First-principles data

V_O + H near the interface of a-HfO$_2$ on a-SiO$_2$, distance from interface 1 into the amorphous HfO$_2$: 2.7 Å by HISS (remark: one site in one model; a metastable level in HSE06; the passivant doesn't stay bonded at the defect; the same calculation in HSE06 missed its lab check) => transition level above valence band of amorphous HfO2 (+2/+1) 2.03 eV
V_O + H near the interface of a-HfO$_2$ on a-Al$_2$O$_3$, distance from interface 1 into the amorphous HfO$_2$: 1.9 Å by HISS (remark: one site in one model; a metastable level in HSE06; the passivant doesn't stay bonded at the defect; a nearby site is lower; a lower state of another sort isn't counted; includes a wider rearrangement of the stack; its depth differs with its charge; the same calculation in HSE06 missed its lab check) => transition level above valence band of amorphous HfO2 (+3/+2) 5.56 eV, transition level above valence band of amorphous HfO2 (+2/+1) 1.34 eV